Simulation summary

- cubic aluminium phosphide, Mo_Al defect, q = +1, 2 unpaired spins: hybrid DFT (HSE06) distance from Mo to P (the 4 nearest P) 2.38 Å, stretching force constant between Mo and P (the 4 nearest P) 9.2 eV/Å²